Simulation summary

According to PET-MAD-S 1.6 (machine-learned potential), Te at the Ga position in GaSb-I (1 out of 16) has an energy of substitution of 2.48 eV.

According to r²SCAN+SOC, the neutral Zr vacancy (site 4 of 4) in TiZr₄HfN₆ (space group Pm) (24-atom cell, μ_i = μ_i(pure element)) has an E_f of 2.78 eV.